Within r2SCAN50, monoclinic Ga6PAs2Sb3 (space group Cm) is found to have a calculated largest gap near E_F of 3.067 eV and a calculated gap between the highest occupied and lowest unoccupied levels of 3.067 eV.
Within HSE06 hybrid DFT, the (100) surface of Ti4Fe (space group I4/m) (3.5 Å film) (remark: doubtful: it includes the strain energy of another functional's geometry) is found to have a surface energy σ of 2.42 J m-2.